DFT results

| Formula | Symmetry | Functional | Lowest optical phonon at the zone centre (negative if imaginary) [cm⁻¹] |
|---|---|---|---|
| Ta2WMoP4 | Pmm2 | PET-OMAD-S (machine-learned potential) | 96.98 |